Simulation summary

Task: estimate the HSE06 hybrid DFT result for Ba2RuAlO6 (Fm-3m) (under +1.5% shear between [110] and [001]) (remark: not the ground state).
Answer: mean distance to the nearest neighbour 2.126 Å, shortest distance from Ba to its first shell of neighbours 2.766 Å and longest distance from Ba to its first shell of neighbours 2.796 Å

Q: What does r2SCAN meta-GGA give for Cs2ZnCl2Br2 (I4/mmm) (on the lattice of Cs2CdCl2Br2)?
A: The mean distance to the nearest neighbour is 2.843 Å and the mean distance from the Zn site to its 6 nearest neighbours is 2.614 Å.

Q: What does HSE06+D3 give for SiSSe (C2/m) (-4.5% (001) biaxial strain, out-of-plane dimension fixed)?
A: The mean distance to the nearest neighbour is 2.161 Å, the shortest distance from S to its first shell of neighbours is 2.116 Å and the longest distance from S to its first shell of neighbours is 2.116 Å.

Q: What does r2SCAN meta-GGA give for ScCu2NiB (P4/mmm) (in the ScIr2NiB lattice)?
A: The mean distance to the nearest neighbour is 2.171 Å and the mean distance from the Cu site to its 2 nearest neighbours is 2.056 Å.

Task: estimate the r2SCAN meta-GGA result for Nb3VSi2C2 (P3m1) (in the Nb3VGa2C2 lattice).
Answer: mean distance to the nearest neighbour 2.302 Å and mean distance from the Si site to its 12 nearest neighbours 2.922 Å

Task: estimate the r2SCAN meta-GGA result for CdTl4P4S (R3m) (on the lattice of CdIn4P4S).
Answer: mean distance to the nearest neighbour 2.539 Å and mean distance from the Tl site to its 4 nearest neighbours 2.559 Å

Task: estimate the r2SCAN meta-GGA result for MoV2C2 (R-3m) (in the ZrV2C2 lattice).
Answer: mean distance to the nearest neighbour 2.072 Å and mean distance from the Mo site to its 6 nearest neighbours 2.248 Å

Q: What does HSE06 hybrid DFT give for GaVO4 (P2/c) (in the GaTaO4 lattice)?
A: The mean distance to the nearest neighbour is 1.812 Å and the mean distance from the V site to its 6 nearest neighbours is 1.929 Å.

Q: What does r2SCAN meta-GGA give for rhombohedral LaAlO3 (R-3c) (+0.75% shear strain between [1-100] and [11-20])?
A: The mean distance to the nearest neighbour is 2.024 Å.

Q: What does DFT (PBEsol) give for Mg2Pb3 (R-3m) (under +3.6% shear between [0001] and [11-20])?
A: The mean distance to the nearest neighbour is 3.161 Å, the shortest distance from Pb to its first shell of neighbours is 3.144 Å and the longest distance from Pb to its first shell of neighbours is 3.756 Å.

Task: estimate the HSE06 hybrid DFT result for Si6GeC5 (P31m) (under +1.5% shear between [1-100] and [0001]).
Answer: mean distance to the nearest neighbour 1.932 Å, shortest distance from Si to its first shell of neighbours 1.868 Å and longest distance from Si to its first shell of neighbours 1.969 Å

Q: What does r2SCAN meta-GGA give for Al2SSe2 (Cc) (in the Ga2SSe2 lattice) (remark: doubtful: two programs disagree under PBEsol)?
A: The mean distance to the nearest neighbour is 2.282 Å.

Q: What does r2SCAN meta-GGA give for ordered Sc0.25Ga0.5Al0.25N (P3m1) (-4.5% (0001) biaxial strain, out-of-plane dimension fixed)?
A: The mean distance to the nearest neighbour is 1.892 Å, the shortest distance from N to its first shell of neighbours is 1.837 Å and the longest distance from N to its first shell of neighbours is 2.089 Å.

Task: estimate the r2SCAN meta-GGA result for CuAgIn2Se2Te2 (P1) (under +0.75% shear between [010] and [100]).
Answer: mean distance to the nearest neighbour 2.549 Å, shortest distance from In to its first shell of neighbours 2.630 Å and longest distance from In to its first shell of neighbours 2.823 Å

Task: estimate the r2SCAN meta-GGA result for Pt6CdAg3 (Pm) (+2.25% (010) biaxial strain, out-of-plane dimension fixed).
Answer: mean distance to the nearest neighbour 2.811 Å, shortest distance from Cd to its first shell of neighbours 2.811 Å and longest distance from Cd to its first shell of neighbours 2.948 Å

Task: estimate the r2SCAN meta-GGA result for ordered Ga0.5Al0.5P (P3m1) (under +3.6% shear between [1-100] and [0001]).
Answer: mean distance to the nearest neighbour 2.356 Å, shortest distance from P to its first shell of neighbours 2.351 Å and longest distance from P to its first shell of neighbours 2.378 Å